Computed values

Formula & Symmetry & Functional & Result \\
\hline
Tl$_2$In$_2$Te$_3$ & R$\bar{3}$m & r²SCAN & density ρ 6.47 g cm⁻³; energy relative to competing phases 25 meV per atom; cohesive energy 2.66 eV atom⁻¹; electronic DOS g(E$_F$) 0.04 per eV per atom \\
HfNF & Pmmn & r2SCAN+rVV10 & ΔE$_f$ -2.81 eV atom⁻¹ \\